Calculations on KBiTi₂O₆ (potassium bismuth titanium oxide) [Fm-3m, #225] (on the lattice of KBiHf2O6) with r²SCAN (remark: doubtful) yield a hole effective mass mh* harmonically averaged over directions of 1.601 m_0.

With PET-MAD-S 1.6 (machine-learned potential), we obtain for rutile WO₂ [P4₂/mnm, #136] (+0.8% biaxial strain in the (001) plane) an elastic strain energy of 2.954 meV per atom and a mean in-plane normal stress in the tension-positive convention of 5.341 GPa.

Calculations on the Ag-Al compound AgAl [Fd-3m, #227] with MACE-MPA-0 (machine-learned potential) (remark: without LO-TO splitting) yield a highest Γ-point phonon frequency of 217 cm⁻¹.

With DFT-LDA, we obtain for Ni₂TlS₂ (nickel thallium sulfide) [I4/mmm, #139] an E_form of -0.48 eV per atom.

With rev-vdW-DF2, we obtain for MoWSe₂Te₂ [P-6m2, #187] (-1.2% biaxial strain in the (0001) plane) a lattice strain perpendicular to the (0001) planes of 0.591 %.

Calculations on WS3 [Pm-3m] with optB88-vdW yield an atomic volume of 25.7 A^3/atom.

With MACE-MPA-0 (machine-learned potential), we obtain for Pb₂CdSn₃Te₆ (lead cadmium tin telluride) [P4/mmm, #123] an atomic volume of 33.1 A^3/atom.

Calculations on Sc3InN4 [R-3m] with r²SCAN+D3(BJ)-ATM yield a calculated minimum direct band gap of 2.057 eV.

With GGA-PBE, we obtain for the Ag-Cu-In compound Ag₃CuIn₈ [C222, #21] (-0.8% uniaxial strain along [100]) (remark: doubtful) an elastic strain energy of 0.222 meV per atom.

Calculations on LaScO3 [P3m1] with r²SCAN yield a hole effective mass mh* harmonically averaged over directions of 1.961 m_0.

With PW91, we obtain for HfTaNbC₃ (hafnium tantalum niobium carbide) [P-3m1, #164] (P-3m1 order with 0% unlike pairs) (remark: doubtful: it includes the strain energy of another functional's geometry) an energy difference ΔE with respect to the P3m1 ordered configuration of 9.272 meV per atom.

With GGA-PBE, we obtain for the Li-Al compound Li₃Al₂ [R-3m, #166] (+3.6% biaxial strain in the (11-20) plane) a density of states within about 0.2 eV of the Fermi energy of 0.202 states/eV per atom, an elastic strain energy of 11.73 meV per atom and a mean in-plane normal stress in the tension-positive convention of 3.134 GPa.